First-principles data

| Crystal | Space group | Method | Remark | Top optical phonon [cm-1] |
|---|---|---|---|---|
| Cu12Sn3Sb | Fmm2 | PET-MAD-S 1.6 (machine-learned potential) | without LO-TO splitting | 211 |